Calculated properties

formula  space group  case  theory  remark  result
TiN(111) covered by 2/3 ML O + 1/3 ML OH, both on the N sites that continue the bulk lattice  -  Cl atom (in Cl5Si2; bonded to Si; one of 5 alike) of the adsorbed product of the step O-H* + Si2Cl6 → O-Si(SiCl3)Cl2* + HCl (SiCl3 = trichlorosilyl), θ = 1.08 nm⁻²  PBEsol ΔSCF on r2SCAN+rVV10 geometries  its lab check passed, but had no case like this; an idealized termination; the product may have lower forms; the hole is probably overscreened in this small cell; a charge-transfer final state, so the main line may lie higher  Cl 2p3/2 BE (vs. E_F, one-point calibration to experiment) 200.45 eV
shorted capacitor of polar (Pca21) Hf0.5Zr0.5O2 (001) on Ti-ended TiN(111) and under Al(111)  -  8 cation planes thick, ordered alloy, rock-salt TiN and fcc Al strained to fit the film, abrupt single-domain model, polarization counted from cubic fluorite, polarized toward the top interface, at the interface that the polarization points away from  r2SCAN+rVV10  not checked against measurements; the top electrode is strained by up to 6.9%; an electrode reconstructed  interface distance d from the film's terminal cations to the electrode's first atomic layer 2.80 Å; first-layer buckling of the electrode 0.14 Å; net Bader charge on the half of the electrode adjacent to the interface 6.17 e/nm²; mean O Bader charge (outermost O sites of the film) -1.40 e; maximum height of the film's O atoms above its outermost cation plane 1.69 Å
ferroelectric lithium metatantalate  R3c  Pt_Li, μ_i = μ_i(pure element) for every species  HSE06  an unsure finite-size correction; a hybrid suits this metal reservoir poorly; not checked against measurements  formation energy in the +6 charge state with the Fermi level at the valence band maximum -4.87 eV
wurtzite zinc(II) oxide  P63mc  Si_Zn–Cu_Zn center, charge +1, C1 symmetry, local vibrational mode: the highest of 6, mainly a stretch of O-Si  r²SCAN  its lab check passed, but had no case like this  Δω_harm (²⁸Si→³⁰Si at defect Si) -12.4 cm^-1; ¹⁶O → ¹⁸O isotope shift of the harmonic frequency for an O atom 1.63 Å from the defect Si atom -26.7 cm^-1
wurtzite ZnO with Na on 8.33% of the cation sites and compensating vacancies on 4.17% of the O sites  -  stress-free, one quasi-random Zn44Na4O46 cell, single domain  PBEsol  the same calculation in r2SCAN+rVV10 missed its lab check; the gap is narrow, which makes responses unsure  piezo coefficient d33 12.8 pm/V; piezo coefficient d31 -6.4 pm/V; piezo coefficient d15 -15.0 pm/V; clamped-film piezoelectric coefficient d33,f along c 6.54 pm/V
(10-10) surface of AlN with one NH2 group bonded to each outermost aluminum and one hydrogen atom to each outermost nitrogen  -  band of the antisymmetric N-H stretch of weakly hydrogen-bonded NH2 bonded to Al (6 modes per cell) at the reacting site before the step N-H* + MoO2Cl2 → N-MoO2Cl* + HCl, simulation cell of 0.9 nm²  r2SCAN+rVV10  not checked against measurements  integrated IR absorption intensity per cell, polarised along the surface normal 1.8 km/mol
isolated Os adatom on Ir(100)  -  -  r2SCAN+rVV10  -  shortest adatom–Ir bond length at the global-minimum site 2.47 Å; vertical distance above the outermost atom of the clean surface, at the minimum-energy site 1.60 Å; Bader charge at the lowest-energy site 0.18 e; adatom local spin magnetic moment, magnitude, by Hirshfeld analysis at the energetically most favourable site 1.47 Bohr magnetons
RhCl(PF3) + CH3OH → RhH(CH3O)Cl(PF3) (gas phase, oxidative addition)  -  -  r2SCAN-D4//ωB97X-D3(BJ)  the same calculation in ωB97M-V missed its lab check on transition metals' reaction enthalpies  ΔH_rxn at 298 K -88.2 kJ mol⁻¹
a shorted capacitor of wurtzite AlN (0001) between RhAl(110) electrodes  -  8 cation planes thick, CsCl-type RhAl strained to fit the film, abrupt single-domain model, polarized from bottom to top, with one N vacancy in the outermost layer at the bottom interface, one per 83 Å², neutral cell, planes counted from the interface that the polarization points away from  r2SCAN+rVV10  not checked against measurements; the electrode is strained by up to 6.4%; an electrode reconstructed  layer-resolved out-of-plane cation–anion polar shift (cation layer 1) 0.54 Å; layer-resolved out-of-plane cation–anion polar shift (cation layer 2) 0.58 Å; layer-resolved out-of-plane cation–anion polar shift (cation layer 3) 0.59 Å; layer-resolved out-of-plane cation–anion polar shift (cation layer 4) 0.59 Å; layer-resolved out-of-plane cation–anion polar shift (cation layer 5) 0.59 Å; layer-resolved out-of-plane cation–anion polar shift (cation layer 6) 0.59 Å
a single Hf adatom on Cu(111)  -  -  r2SCAN+rVV10  this method missed its lab check on barriers  E_a for hopping along the fast-diffusion direction 0.034 eV
the reaction cyclo[CCHCH2CHCHCHCHCH]* → cyclo[CCCH2CHCHCHCHCH]* + H* on Al/Cu-terminated θ-CuAl2(101)  -  -  optB88-vdW//rev-vdW-DF2  the same calculation in rev-vdW-DF2 missed its lab check  energy barrier for the surface reaction from the adsorbed initial state 1.16 eV
initially bare GaAs(110), after adsorbing 3.0 Cl per nm²  -  1.35 nm² cell  rev-vdW-DF2//r2SCAN+rVV10  a rebuilt layer, which a real surface needn't reach; r2SCAN+rVV10 missed its lab check on level shifts  shift of the vacuum level from the unmodified surface, relative to the potential deep in the slab 0.84 eV
amorphous phase of InGaZnO4 (3 K/ps quench)  -  H atom (neighbours In at 1.77 Å (which has 3 O), Ga at 1.94 Å (4 O); nearest O at 2.30 and 2.65 Å) at an O vacancy with one H 2.5 Å away (charge 0; as H on metal; the missing O was bonded to 3 In; the metals nearest to the vacant site are In at 2.1 Å, In at 2.1 Å, In at 2.2 Å, Zn at 2.9 Å and Ga at 3.5 Å)  HSE06 on r2SCAN geometries  a learned potential made the glass; it may ionize in a larger cell; this form is never the stable one in HSE06  s-projected atomic spin population (PAW sphere) 0.026 electrons
single Cu adatom on monolayer h-BN under 3% of biaxial tension  -  -  transition-state theory on r2SCAN+rVV10  this method missed its lab check on barriers  single-path hopping rate in the most favorable direction at 25 °C 4.4e+09 s⁻¹; single-path hopping rate in the most favorable direction at 100 °C 1.4e+10 s⁻¹; single-path hopping rate in the most favorable direction at 250 °C 5.4e+10 s⁻¹
Al7BN8  Cm  Cr_B, ordered alloy  r2SCAN with HSE06 band edges  less sure for a partly filled d or f shell; the carriers may be the host's own; a charge may not be stable; the host's gap may be too narrow; this method missed its lab check  (1-/2-) double acceptor level above the valence band 4.71 eV; (1-/2-) double acceptor level below the conduction band 0.38 eV
β-Si3N4(0001) with 6.0 F and 6.0 NH per nm²  -  C atom (in C2H5; bonded to 2 H and C, and to Si of the surface) of reacted AlEt3 (split into C4H10AlF (with F from the slab, on F) and C2H5 (on Si)), coverage 0.67 per nm²  r2SCAN ΔSCF on r2SCAN+rVV10 geometries  its lab check passed, but had no case like this; other products may be lower  C 1s core-level binding energy (CLBE, from the surface's pre-adsorption vacuum level, aligned to one measured peak) 289.35 eV
amorphous 2:1:1 indium-gallium-zinc oxide  -  O atom (neighbours Ga at 1.88 Å (which has 4 O), Ga at 2.01 Å (4 O), Zn at 2.07 Å (4 O), In at 2.24 Å (5 O); 2.52 Å from the defect) at an O vacancy (charge +2; the missing O was bonded to 2 Ga and 1 Zn; nearest metals Ga at 1.8 Å, Zn at 1.9 Å, Ga at 2.7 Å, Ga at 2.7 Å and Ga at 3.4 Å), broadening of 1 eV, energy axis shifted so the ZnO peak matches experiment  r2SCAN with a full core hole  not checked against measurements; a learned potential made the glass  absolute height of the 1st of 2 peaks in the oxygen K-edge absorption spectrum 1.42 Mb; σ_abs at O K-edge peak 2 of 2 0.96 Mb
hydroxylated HfO2(-111) of the monoclinic phase, with 2.3 terminal and 2.3 bridging OH groups per nm²  -  reaction O-H* + Ge2H6 → O-GeH3* + GeH4 (first ligand exchange; GeH3 = germyl), simulation cell of area 1.31 nm²  HSE06-D3(BJ)//r2SCAN+rVV10  not checked against measurements  pre-reaction adsorption energy (negative = energetically favorable) -0.87 eV; reaction energy after byproduct desorption, relative to the separated reactants -0.13 eV; E(adsorbed products before desorption) − E(separated reactants) -0.62 eV; energy of desorption of the volatile reaction product 0.49 eV
amorphous Ga-Zn oxide (Ga:Zn = 1:2)  -  Zn atom (bonded to 4 O; 3.17 Å from the defect) at an O vacancy holding two H (charge 0; as two H on metals; the missing O was bonded to 1 Ga and 3 Zn; nearest metals Ga at 1.8 Å, Zn at 2.1 Å, Zn at 2.2 Å, Zn at 3.1 Å and Zn at 3.2 Å)  r²SCAN  not checked against measurements; a learned potential made the glass; includes a lasting rearrangement of the glass; with the core hole its sign may differ  initial-state Zn 1s core-level shift (CLS) from the mean Zn binding energy in the defect-free film -0.01 eV; initial-state contribution to the Zn 1s binding energy shift, referenced to the same atom with no defect present 0.03 eV
EtSH adsorbed on GaN(0001), with H on three in four of the top Ga atoms  -  0.95 intact molecules per nm²  r2SCAN+rVV10  the slab has an unscreened polarization field  net charge of the adsorbed species by Bader partitioning 0.15 e; vacuum energy level shift on adsorption -1.14 eV
the reaction SiH(CH3)3* → Si(CH3)3* + H* on Mo(110) precovered with 2.3 acac per nm²  -  1.75 nm² cell, acac: acetylacetonate  r2SCAN+rVV10//rev-vdW-DF2  the same calculation in rev-vdW-DF2 missed its lab check on clean surfaces' barriers; the layer has a lower arrangement that the search missed  energy barrier for the surface reaction from the adsorbed initial state 0.43 eV; E_TS − E(gas-phase reactant) -0.04 eV
c-elemental silicon  -  S_Si–Au_Si center, charge 0, spin 1/2, about Cs symmetry, nucleus: Au with 3 Si at 2.35 to 2.38 Å and 1 S at 2.77 Å, part of the defect and with the most spin  r2SCAN on HSE06 geometries  -  N↑ − N↓ in the atom's Voronoi cell 0.194 electrons
HfZrO4 (hafnium zirconate)  Pc  Sr_Hf–C_O center, polar orthorhombic phase, Hf and Zr in alternate (001) planes, charge -1, spin 1/2, on the O site with 2 Hf and 1 Zr at a mean 2.11 Å, about C1 symmetry, nucleus: Sr with 7 O at 2.36 to 3.06 Å and 1 C at 2.61 Å, part of the defect, 2.61 Å from the atom with the most spin  DD-PBE0 on HSE06 geometries  -  ⁸⁷Sr quadrupolar coupling constant C_Q -61.7 MHz; N↑ − N↓ in the atom's Voronoi cell 0.009 electrons
cubic aluminium arsenide  -  Si_Al, charge +1, Td symmetry, atom: the defect's Si, with 4 As as neighbours  HSE06 at r2SCAN's lattice  -  Einstein frequency along the stiffest axis (all other atoms fixed, 64-site supercell, single k-point) 354 cm^-1